{"compound": "Cs2KCo3Se6", "space_group": "C2/m", "method": "PBEsol", "lowest zone-center optical phonon frequency (negative if imaginary) [cm⁻¹]": 48.38}
{"compound": "Ga₅N₂As₃", "space_group": "R3m", "method": "optB88-vdW", "ΔE_f [eV per atom]": -0.2}